When the (001) surface of BaMgO2 in Pnma (12.0 Å film) is calculated with HSE06, the electron affinity is 1.46 eV.
When a nanosheet of monoclinic Sn2TiZr2Se10 in #12 (1-layer slab) is calculated with rVV10, the electron affinity is 5.56 eV.
When a (11-20)-oriented surface of trigonal InCaCsBr6 in #149 (film 3.6 angstroms in thickness) is calculated with r2SCAN+D4, the electron affinity is 3.41 eV.
When a (100)-oriented surface of tetragonal Al2GaInP4 in #121 (film 5.6 angstroms in thickness) is calculated with PBEsol, the electron affinity is 4.21 eV.
We ran HISS on a sheet of ZrS2I2 in P-1 (2 layers) and found that its electron affinity is 4.32 eV.
When a (010)-oriented surface of monoclinic ZrIn2F6 in #12 (film 11.6 angstroms in thickness) is calculated with HSE06, the electron affinity is 3.05 eV.
When a (10-11)-oriented surface of trigonal Hf2CN4 in #164 (film 5.7 angstroms in thickness) is calculated with HISS+SOC, the electron affinity is 2.25 eV.
When a nanosheet of monoclinic Mo2W3S6Se4 in #8 (2-layer) is calculated with r2SCAN+D3(BJ), the electron affinity is 4.01 eV.
When a (10-10)-oriented surface of rhombohedral AuAg3Se2 in #155 (film 6.3 angstroms in thickness) is calculated with r²SCAN, the electron affinity is 4.31 eV.
When a (001)-oriented surface of clinopyroxene FeCaGe2O6 (film 5.2 angstroms in thickness) is calculated with PBEsol, the electron affinity is 4.31 eV.
We ran HSE06 on a (010)-oriented surface of monoclinic AlGa2B2As5 in #8 (film 7.4 angstroms in thickness) and found that its electron affinity is 4.06 eV.
We ran HSE06 on the (010) surface of Mg2GaGe in P21/m (4.0 Å film) and found that its electron affinity is 3.84 eV.
When a nanosheet of monoclinic Pt2Sn2SSe7 in #8 (1-layer slab) is calculated with r2SCAN+rVV10 (remark: doubtful), the electron affinity is 4.80 eV.
When the (11-20) surface of hexagonal La2O2S in P-3m1 (6.0 Å film) is calculated with r²SCAN, the electron affinity is 1.47 eV.
We ran HSE06 on a (100)-oriented surface of orthorhombic Ga2InAs2Sb in #44 (film 8.4 angstroms in thickness) and found that its electron affinity is 3.56 eV.
When a substitutional Ge impurity at the Ga site in a sheet of AlGaSe3 (site fraction 1/6) is calculated with WC (remark: doubtful), the electron affinity is 4.88 eV.
We ran N12-SX on a (100)-oriented surface of tetragonal MgSeO4 in #82 (film 13.5 angstroms in thickness) and found that its electron affinity is 4.39 eV.
We ran PBEsol+D3(BJ) on a (110)-oriented surface of orthorhombic ordered InSe0.5S0.5 in #31 (film 7.6 angstroms in thickness) and found that its electron affinity is 4.79 eV.
When a (11-20) slab of SnAlBaH (approximately 11 Å thick, indexed in the ordered unit cell, with F on the outermost H sites) is calculated with HSE06, the electron affinity is 3.25 eV.
We ran HISS on a (010)-oriented surface of triclinic Cu2BaSb2Se6 in #2 (film 6.8 angstroms in thickness) and found that its electron affinity is 4.58 eV.
When a nanosheet of monoclinic Sn3V2S10 in #12 (1-layer slab) is calculated with r2SCAN+D3(BJ), the electron affinity is 6.29 eV.
When the (11-20) surface of Y2CN2O2 in P-3m1 (5.5 Å film) is calculated with HSE12, the electron affinity is 1.24 eV.
When a (11-20)-oriented surface of corundum-type In2S3 (film 6.6 angstroms in thickness) is calculated with r²SCAN, the electron affinity is 5.17 eV.
We ran TM on a (010)-oriented surface of monoclinic Cd4MgSeTe4 in #8 (film 6.8 angstroms in thickness) and found that its electron affinity is 3.64 eV.